{"formula": "monoclinic TiCu₇Al₅", "sg": "C2", "case": "neutral Al vacancy (V_Al) (next to 6 Al, 7 Cu and 1 Ti), 26-site supercell", "xc": "r2SCAN", "N(E) within ~0.4 eV of EF [states/eV per atom]": 0.420}
{"formula": "monoclinic HfSnSe₂Te₂(010)", "sg": "C2/m", "case": "7.7 Å slab", "xc": "LDA", "remark": "doubtful: it includes the strain energy of another functional's geometry", "surface energy σ [J/m²]": 0.6}